According to r2SCAN ΔSCF, the V_P–Mg_Ga complex in zinc-blende gallium(III) phosphide (charge -2, atom: Mg with 3 P at 2.52 to 2.62 Å and 1 Ga at 2.87 Å, part of the defect) (remark: such values missed their lab check, which had only other elements; one k-point can split like atoms by about 0.3 eV; the frozen core may make Mg's shifts 10 to 20% too large) has a core-level Mg 2p binding-energy shift (relative to Mg on Ga's site at charge -1) of 0.50 eV, an initial-state part of the Mg 2p shift (relative to Mg on Ga's site at charge -1) of 0.67 eV and a final-state (screening) part of the Mg 2p shift (relative to Mg on Ga's site at charge -1) of -0.17 eV.
According to HSE06 ΔSCF on r2SCAN geometries, F on O's site next to N on O's site in MgO (Fm-3m) (charge 0, atom: Mg with 1 N at 2.04 Å, 4 O at 2.04 to 2.13 Å and 1 F at 2.28 Å, 2.0 Å from the defect) (remark: such values missed their lab check, which had only other elements; the frozen core may make Mg's shifts 10 to 20% too large) has a core-level Mg 2p binding-energy shift (relative to the perfect crystal) of -0.33 eV.